- CuSi₆₄ in R-3m: r²SCAN volume 20.0 A^3/atom
- PtSrSi in P2₁3: r²SCAN volume 23.0 A^3/atom
- Ca₁₁C₂N₁₀ in P4₂/mnm: r²SCAN volume 16.3 A^3/atom
- Na2Sm2Ti3O10 in I4/mmm: r²SCAN volume 12.1 A^3/atom